1. pristine molybdenum (110) substrate, adsorbed product of the step MoOCl4 → MoOCl3* + Cl*, adsorbate coverage of 0.89 per nm²: r²SCAN on r²SCAN+rVV10 geometries (remark: the product may have lower forms) work function with the adsorbate 4.72 eV
2. 4H-SiC, Fe interstitial defect, 4H polytype, charge +1, spin 3/2, about C3v symmetry, nucleus: Si with 4 C at 1.88 to 1.90 Å, 3.87 Å from the atom with the most spin, mean of 3 alike: r²SCAN on HSE06 geometries net spin on the atom (in its Voronoi cell) 0.011 electrons
3. wurtzite GaN with In on 25% of the cation sites, stress-free, one quasi-random Ga36In12N48 cell, uniform polarization reversal through the layered hexagonal structure: HSE06 on r²SCAN+rVV10 geometries calculated band gap (at the transition state) 2.09 eV
4. rutile TiO2, (100) film strained 25% of the way to the lattice of WO2, space group C2, the ideal rutile cell's axes: PBEsol (remark: the same calculation in PBEsol on the r2SCAN+rVV10 structure missed its lab check; its symmetry isn't settled) optical permittivity along a 7.08, optical permittivity along b 7.22, optical permittivity along c 8.78
5. In-Ga-Zn oxide (amorphous, 3:1:1 metal atomic ratio), Zn atom (bonded to 4 O; to 5 O without the defect; 2.56 Å from the defect) at an O vacancy holding one H (charge -1; as H on metal; the missing O was bonded to 2 In and 2 Zn; nearest metals Zn at 2.0 Å, In at 2.3 Å, In at 2.4 Å, Ga at 2.5 Å and Zn at 2.6 Å): r2SCAN (remark: such values missed their lab check; a learned potential made the glass; it may ionize in a larger cell; metals trap two of the electrons, and in HSE06 such forms are almost never as stable as charge +1) quadrupole coupling C_Q of ⁶⁷Zn 15.2 MHz, field-gradient asymmetry η 0.61
6. non-crystalline InGaZnO4, O atom (bonded to 1 In, 1 Ga and 2 Zn; 3.07 Å from the defect) at an O vacancy (charge +2; the missing O was bonded to 3 In; nearest metals In at 2.1 Å, In at 2.2 Å, In at 2.2 Å, Zn at 3.0 Å and In at 3.2 Å): HSE06 on r²SCAN geometries (remark: such values missed their lab check; a learned potential made the glass) quadrupole coupling C_Q of ¹⁷O -1.50 MHz
7. aqueous conversion of [Ti(C6H6NO6)(OH)(H2O)] (distorted octahedral, singlet, ligand bound by 1 amine N and 3 carboxyl O) to [Ti(C6H7NO6)(OH)2] (octahedral, singlet, ligand bound by 1 amine N and 3 carboxyl O, protonated at carboxyl O), balanced by liquid water; ligand, in any protonation state: nitrilotriacetate: PBE0-D3(BJ)/SMD//B3LYP-D4 with no outer waters (remark: not checked against measurements) standard Gibbs energy change at 25 °C 11.7 kJ/mol
8. dimerized Si(100)-(2×1) with each dimer atom's dangling bond saturated by one H, ordered monolayer of the alkene C12H7F17 (Si-H* + R-CH=CH2 → Si-CH2CH2R*, R = 1H,1H,2H,2H-perfluorodecyl), 2.26 × 10¹⁴ molecules/cm², 2 per cell: rev-vdW-DF2 (remark: this kind of calculation missed its lab check) monolayer thickness (from the uncoated surface's top atom to the molecules', not counting H) 10.7 Å
9. short-circuited SrRuO3/PbTiO3/SrRuO3 (001) capacitor with a tetragonal P4mm film and SrO-terminated electrodes, 17 cation planes with TiO2 outermost, ε_biaxial = -2%, SrRuO3 (Pm-3m perovskite) strained to the film's in-plane cell, sharp-interface monodomain model: TASK on r²SCAN+rVV10 geometries (remark: not checked against measurements; sensitive to spin; carriers spilled into the film in r2SCAN+rVV10, so barriers and fields reflect a pinned band edge, not the interface) out-of-plane electric field in the film (negative if it opposes the polarization) -7.9 MV/cm
10. W(110) + 3.5 F nm⁻² (terrace), etch step *WF4 + *F → WF5(g) (the W is an adatom, and takes F from the terrace), 1.13 nm² supercell: r²SCAN+rVV10 (remark: not checked against measurements; the open-shell product is less sure; the reference surface isn't in its lowest form; the surface rearranged as it relaxed) overall barrier (largest rise from any state to a later one, desorption included) 5.08 eV
11. dried amorphous SiO2, with strained, exposed Si and 1.4 free OH per nm², reaction RuO4 → RuO3* + O* (opening one of the surface's Si-O bonds), 1.45 nm² cell, gas at 10 Pa: transition-state theory on HSE06-D3(BJ)//r²SCAN+rVV10 (remark: r2SCAN+rVV10 missed its lab check on sticking probabilities; a higher saddle may lie on the way; an unconfirmed saddle; one patch of a glass that a learned potential made; the product can fall back, so it assumes a further step that takes 1 s; the slab has a lower form; with estimated vibrations) log10 of the net rate per site in s⁻¹, ignoring competing reactions (150 °C) -0.1, log10 of the net rate per site in s⁻¹, ignoring competing reactions (250 °C) -2.6, log10 of the net rate per site in s⁻¹, ignoring competing reactions (350 °C) -4.3, log10 of the net rate per site in s⁻¹, ignoring competing reactions (450 °C) -5.4
12. reaction Ir(acac)2* → Ir(CH3C(O)CHC(CH2)O)(acac)* + H* on Si-terminated IrSi(011) (axes b < a < c), acac: acetylacetonate: r²SCAN+rVV10//rev-vdW-DF2 (remark: the same calculation in rev-vdW-DF2 missed its lab check) activation barrier from the adsorbed reactant 0.52 eV
13. a-HfO2 with 6.7 surface OH sites per nm², band of the torsion of OH bonded to Hf (the lower in wavenumber of 2 such; one mode per cell), 1.2 nm² surface cell: PBEsol (remark: not checked against measurements; one small patch, and a learned potential made the glass; less sure, as it couples to atoms that were held; rough, from few k-points) infrared intensity (per cell, summed over both in-plane directions) 85 km/mol
14. Pt3Sb (I4/mmm, tetragonal), r2SCAN-relaxed structure: LAK + Boltzmann transport with a constant mean free path (remark: the same calculation in r2SCAN missed its lab check; so anisotropic that a polycrystal's value can lie far from the mean) ordinary weak-field Hall coefficient at 295 K (negative if electron-like) (field along a) 21.0 ×10⁻¹⁰ m³/C, ordinary weak-field Hall coefficient at 295 K (negative if electron-like) (field along c) 8.87 ×10⁻¹⁰ m³/C, ordinary weak-field Hall coefficient at 295 K (negative if electron-like) (averaged over directions) 17.0 ×10⁻¹⁰ m³/C
15. polar orthorhombic (Pca21) Hf0.5Zr0.5O2 with Ce on 6.25% of the cation sites, (001) film at +1% biaxial strain, one quasi-random Hf15Zr15Ce2O64 cell: LDA (remark: not checked against measurements) mean static permittivity (at fixed strain) 25.0, static permittivity normal to the film (at fixed strain) 25.5, mean optical permittivity 5.50, static permittivity along the long axis a (at fixed strain) 21.9, static permittivity along b (at fixed strain) 27.6, static permittivity along the polar axis c (at fixed strain) 25.5
16. fluorinated bixbyite In2O3(111) with 3.4 F/nm², reaction In* + F* + Hhfac(g) → In(hfac)* + HF(g) at a top In atom (originally bonded to 3 O and 3 F), 1.78 nm² supercell: r²SCAN+rVV10 (remark: not checked against measurements; a state may be metastable) reaction energy of the ligand's uptake -0.03 eV